Task: estimate the r2SCAN result for the NbRhGe (210) surface (Pnma, no. 62) (Ge termination above Nb).
Answer: vertical relaxation of surface germanium (negative towards the centre of the slab) 0.08 angstrom

Task: estimate the r2SCAN+rVV10 result for the PdNF (100) surface (P-1, no. 2) (F termination above Pd).
Answer: vertical relaxation of surface fluorine (negative towards the centre of the slab) -0.43 angstrom

Task: estimate the r2SCAN result for the LaPdAl₄ (010) surface (Cmcm, no. 63) (a half-occupied layer of Al termination above Al).
Answer: vertical relaxation of surface aluminum (negative towards the centre of the slab) -0.39 angstrom

Q: What does r2SCAN+rVV10 give for the KAlTe₂ (110) surface (I4/mcm, no. 140) (a half-occupied layer of K termination above Te)?
A: The vertical relaxation of surface potassium (negative towards the centre of the slab) is -0.34 angstrom.

Q: What does r2SCAN give for the (103) surface of UMn2Ge2 (I4/mmm) (ending in Mn over Ge)?
A: The vertical relaxation of surface manganese (negative towards the centre of the slab) is -0.16 angstrom.

Q: What does r2SCAN+rVV10 give for the (100) surface of InGa7Sb8 (F-43m) (ending in half a plane of Ga over 4 Sb)?
A: The vertical relaxation of surface gallium (negative towards the centre of the slab) is -1.32 angstrom.

Task: estimate the r2SCAN result for the 12R-K₂LiAlF₆ (01-12) surface (K termination above F).
Answer: vertical relaxation of surface potassium (negative towards the centre of the slab) -0.27 angstrom

Q: What does r2SCAN give for the (110) surface of Nb4FeP (P4/mcc) (ending in half a plane of Nb over Nb)?
A: The vertical relaxation of surface niobium (negative towards the centre of the slab) is -0.35 angstrom.

Task: estimate the r2SCAN result for the SrAgAs (10-11) surface (P6₃/mmc, no. 194) (a half-occupied layer of Sr termination above Ag).
Answer: vertical relaxation of surface strontium (negative towards the centre of the slab) -0.44 angstrom

Q: What does r2SCAN give for the (010) surface of Sc5As4Te (Immm) (ending in Sc5As4Te over Sc5As4Te)?
A: The vertical relaxation of surface arsenic (negative towards the centre of the slab) is 0.03 angstrom and the vertical relaxation of surface tellurium (negative towards the centre of the slab) is 0.43 angstrom.

Q: What does r2SCAN+rVV10 give for the AgAlTeSe (010) surface (Cc, no. 9) (AlSe termination above AgTe)?
A: The vertical relaxation of surface aluminum (negative towards the centre of the slab) is -0.66 angstrom and the vertical relaxation of surface selenium (negative towards the centre of the slab) is 0.37 angstrom.

Q: What does r2SCAN+rVV10 give for the La₆SiP₂Se₃ (100) surface (C2/m, no. 12) (La₂PSe termination above La₂SiSe)?
A: The vertical relaxation of surface lanthanum (negative towards the centre of the slab) is -0.11 angstrom, the vertical relaxation of surface selenium (negative towards the centre of the slab) is 0.09 angstrom and the vertical relaxation of surface phosphorus (negative towards the centre of the slab) is -0.03 angstrom.